Formula	Space group	Case	Functional	Mean lattice thermal conductivity in r2SCAN with dispersion forces at 300 K [W/(m K)]	Lattice thermal conductivity in its worst direction at 300 K by the Boltzmann equation in r2SCAN [W/(m K)]	Ratio of the best direction's lattice thermal conductivity to the worst's at 300 K by the Boltzmann equation in r2SCAN	Mean width of the phonons, as a share of their frequency, at 300 K by the Boltzmann equation in r2SCAN [%]
In8AsP7	F-43m	temperature: 300	Boltzmann equation in r²SCAN+rVV10	40.0	40.03	1.00	0.46